First-principles data

At the r2SCAN with a full core hole level, the O atom (of those within 4 Å) whose 1s level changes most at an O vacancy (charge 0) in low-density non-crystalline InGaZnO4 (mass density 5.53 g/cm³) (remark: such values missed their lab check; a learned potential made the glass; some sites may ionize in a larger cell; some sites include a lasting rearrangement of the glass) shows a shift of the onset of the O K-edge absorption (relative to the same atom without the defect, mean over 16 sites) of -0.26 eV, a shift of the onset of the O K-edge absorption (relative to the same atom without the defect, lowest of 16 sites) of -1.11 eV, a shift of the onset of the O K-edge absorption (relative to the same atom without the defect, highest of 16 sites) of 0.66 eV, a scatter (1σ) of the shift of the onset of the O K-edge absorption (over 16 sites) of 0.38 eV, a shift of the onset of the O K-edge absorption (relative to the same atom without the defect, mean over the 3 sites where it's bonded to 2 Ga and 1 Zn) of -0.22 eV and a shift of the onset of the O K-edge absorption (relative to the same atom without the defect, mean over the 5 sites where it's bonded to 1 In, 1 Ga and 1 Zn) of -0.19 eV.
According to LAK with a full core hole on r2SCAN geometries, an O atom (of a hydroxyl; neighbours In at 2.25 Å (which has 5 O), In at 2.30 Å (6 O), In at 2.35 Å (6 O); H at 0.996 Å; 1.0 Å from the defect) at interstitial H (charge +1; as a hydroxyl; nearest metals In at 2.6 Å, In at 2.6 Å, In at 2.9 Å, In at 3.0 Å and In at 3.2 Å) in In2O3 in the amorphous state (remark: such values missed their lab check; a learned potential made the glass) has a shift of the onset of the O K-edge absorption (relative to the same atom without the defect) of 2.08 eV and a shift of the centroid of the O K-edge absorption (relative to the same atom without the defect) of 1.21 eV.